Computed values

| Compound | System | Method | Remark | Result |
|---|---|---|---|---|
| fluorine-functionalized amorphous SiO2 at a coverage of 4.1 F/nm² | reaction MoCl5 → MoCl4* + Cl* (opening one of the surface's Si-O bonds), lateral cell area 1.45 nm², under 10 Pa of gas | transition-state theory on r2SCAN+rVV10 | this method missed its lab check on sticking probabilities; one patch of a glass that a learned potential made; the product can fall back, so it assumes a further step that takes 1 s; the slab has a lower form; with estimated vibrations | log10 of the net rate per site in s⁻¹, ignoring competing reactions (150 °C) -9.2; log10 of the net rate per site in s⁻¹, ignoring competing reactions (250 °C) -9.7; log10 of the net rate per site in s⁻¹, ignoring competing reactions (350 °C) -10.4; log10 of the net rate per site in s⁻¹, ignoring competing reactions (450 °C) -11.0 |
| dissociative electron attachment to gas-phase TaO2H yielding O⁻ and Ta(O)H | - | ωB97M-V//ωB97X-D3(BJ) | not checked against measurements; a ground state's spin is unsure | thermochemical threshold energy at 0 K 5.68 eV |
| amorphous Al2O3 surface with an OH density of 7.2 nm⁻² | tetrakis(tert-butoxo)hafnium adsorbed, 2.22 nm² of surface per supercell | r2SCAN+rVV10 | includes a surface proton's move; one patch of a glass that a learned potential made; the slab has a lower form | shortest distance from the molecule's O to the surface's Al 1.88 Å; shortest distance from the molecule's Hf to the surface's O 2.15 Å; shortest distance from the molecule's O to the surface's H 1.55 Å; elongation of the molecule's most stretched Hf-O bond on adsorption 13 %; net Bader charge of the adsorbed molecule -0.05 e |
| charge-compensated Y/Gd co-doped polar orthorhombic Hf0.5Zr0.5O2 (Pca2_1) with Y on 3.12% and Gd on 3.12% of cation sites and vacancies on 1.56% of O sites | zero stress, single Hf15Zr15YGdO63 SQS, homogeneous polarization switching via Pbcm, O ions crossing the cation planes | DFT-LDA | the same calculation in r2SCAN+rVV10 missed its lab check; real films switch at far lower fields | intrinsic coercive field from the path's steepest slope (forward) 17.7 MV/cm; intrinsic coercive field from the path's steepest slope (backward) 16.7 MV/cm |